Computed values

| formula | case | functional | remark | quadrupole coupling C_Q of ¹⁷O [MHz] |
|---|---|---|---|---|
| amorphous InGaZnO<sub>4</sub> | O atom (bonded to 1 In and 2 Ga; 2.61 Å from the defect) at an O vacancy holding one H (charge +1; as H on metal; the missing O was bonded to 2 In, 1 Ga and 1 Zn; nearest metals In at 2.0 Å, Zn at 2.1 Å, Ga at 2.2 Å, In at 2.8 Å and Zn at 3.2 Å) | LAK on r2SCAN geometries | such values missed their lab check; a learned potential made the glass | 6.01 |